## AgMgUS4 (Imma)
r²SCAN results
mean Bader charge on silver atoms: 0.51 e
mean Bader charge on magnesium atoms: 1.71 e
mean Bader charge on uranium atoms: 2.20 e
mean Bader charge on sulfur atoms: -1.10 e

## V4O5F7 (P1)
r2SCAN+U results
mean Bader charge on vanadium atoms: 2.31 e
mean Bader charge on oxygen atoms: -0.86 e
mean Bader charge on fluorine atoms: -0.70 e

## ordered NbNiGe0.5Si0.5 (Pmc21)
r²SCAN results
CIELAB lightness L*: 77
a* value: -1
CIELAB b*: 2
C* value in CIELAB color space: 2

## Sc3ZnGa (Cmcm)
r²SCAN results
average volume per atom: 20 Å3/atom

## EuYGe2O7 (C2)
r²SCAN results
europium 5d occupation number per atom: 1.1
centroid of the occupied Eu 5d PDOS (E_VBM = 0): -2.64 eV
europium 4f occupation number per atom: 6.2
centroid of the occupied Eu 4f PDOS (E_VBM = 0): -0.83 eV
yttrium 4d occupation number per atom: 1.1
centroid of the occupied Y 4d PDOS (E_VBM = 0): -2.66 eV

## Mg2Pd5Ag (I4/mmm)
r²SCAN results
reflectance at a wavelength of 450 nm: 57 %
reflectance at a wavelength of 550 nm: 58 %
reflectance at a wavelength of 633 nm: 58 %
reflectance at a wavelength of 650 nm: 57 %

## LaRuIn4 (Cmcm), 99Ru Mössbauer spectrum
r²SCAN results
Ru IS vs. Ru metal: -0.49 mm/s
quadrupole coupling eQV_zz at the Ru site: -0.26 mm/s
electric field gradient (EFG) Vzz at ruthenium nuclei: -3.39 ×10²¹ V/m²
asymmetry parameter of the electric field gradient at Ru: 0.82

## Sr2ZnSbO6 (P21/c)
r²SCAN results
net spin moment: 0.1 μ_B/atom

## BaCdBiF (P4/nmm)
r2SCAN+rVV10 results
C11: 92.8 GPa
C12: 20.3 GPa
C13: 31.5 GPa
C33: 46.5 GPa
C44: 21.8 GPa
C66: 19.0 GPa

## V6FeCo (P4/mmm)
r²SCAN results
vanadium 3d occupation number per atom: 4.0
normalized first moment of the occupied V 3d projected density of states about EF: -1.76 eV
iron 3d occupation number per atom: 6.8
normalized first moment of the occupied Fe 3d projected density of states about EF: -2.59 eV
cobalt 3d occupation number per atom: 7.8
normalized first moment of the occupied Co 3d projected density of states about EF: -2.51 eV

## BaSrHg4 (P6/mmm)
r²SCAN results
formation energy from the elements: -0.6 eV/atom

## La2AgSb (P4/mmm)
r2SCAN+rVV10 results
density of states at the Fermi energy including spin-orbit interaction: 0.68 per eV per atom